{"compound": "ordered Hg0.5Zn0.5Se", "space_group": "P3m1", "method": "PBE0", "calculated lowest direct band-gap energy E_dir [eV]": 1.076}
{"compound": "gadolinium palladium phosphide GdPd2P2", "space_group": "I4/mmm", "system": "same cell size and shape as CaPd2P2", "method": "PBE", "DOS near EF (about ±0.2 eV) [states/eV per atom]": 0.367, "DOS spin polarization near EF [%]": -17.44, "highest spin moment of any atom [μB]": 6.898}
{"compound": "AsIn2N", "space_group": "P-4m2", "system": "ε_biax = -3% in the (001) plane", "method": "vdW-DF", "DOS near EF (about ±0.2 eV) [states/eV per atom]": 0.213, "Fermi velocity averaged over the Fermi surface [10⁵ m/s]": 3.119, "strain energy Es [meV/atom]": 11.27, "half-trace of the in-plane stress tensor (compression negative) [GPa]": -2.593}
{"compound": "ruthenium nickel silicide RuNiSi2", "space_group": "P2_1", "method": "PBEsol", "calculated band gap Eg [eV]": 0.00}
{"compound": "ordered Cs0.5Rb0.5F", "space_group": "P4/mmm", "method": "PBE", "static k value": 10.8}
{"compound": "TaNbP2", "space_group": "Imm2", "method": "PET-OMAD-S (machine-learned potential)", "B0 [GPa]": 187}
{"compound": "lanthanum bismuth aluminum oxide LaBiAl2O6", "space_group": "R32", "method": "SevenNet-0 (machine-learned potential)", "E_f [eV/atom]": -2.71}
{"compound": "intermetallic Ru3Pt", "space_group": "Pm-3m", "system": "same cell size and shape as Fe3Pt", "method": "PBEsol", "stiffness matrix element C44 [GPa]": 371.6, "νH": 0.274, "aggregate compressional wave velocity VP [km/s]": 7.475, "aggregate shear-wave velocity VS [km/s]": 4.172, "Debye temperature (elastic) [K]": 598.5}
{"compound": "SnMoSe4", "space_group": "P-3m1", "method": "PBE+D3(BJ)", "V/N [A^3/atom]": 22.1}
{"compound": "Al2As2GaP", "space_group": "P3m1", "system": "+1% axial strain in the [0001] direction", "method": "SevenNet-l3i5 (machine-learned potential)", "strain energy Es [meV/atom]": 0.779, "σ_uniaxial (tensile > 0) [GPa]": 1.112}
{"compound": "intermetallic MnFeCo6", "space_group": "P4/mmm", "method": "PET-OMat-S (machine-learned potential)", "remark": "without LO-TO splitting", "highest-frequency Γ mode without LO–TO splitting [cm⁻¹]": 276}
{"compound": "InSc2AlN4", "space_group": "P3m1", "method": "PBE", "average electron effective mass [mₑ]": 0.29}
{"compound": "intermetallic MnFe5", "space_group": "P2/m", "system": "ε_biax = -0.5% in the (010) plane", "method": "PET-OMat-S (machine-learned potential)", "strain energy Es [meV/atom]": 0.570, "half-trace of the in-plane stress tensor (compression negative) [GPa]": -1.641}
{"compound": "ordered Ga0.5Al0.5N", "space_group": "P3m1", "system": "-2.25% axial strain in the [11-20] direction", "method": "HSE06@PBE", "calculated band gap Eg [eV]": 4.33}
{"compound": "ordered Hf0.5Zr0.5O2", "space_group": "P-4m2", "method": "optB86b-vdW", "V/N [A^3/atom]": 11.1}
{"compound": "vacancy-ordered double perovskite Cl6Cs2Sn", "method": "PBE", "average electron effective mass [mₑ]": 0.68}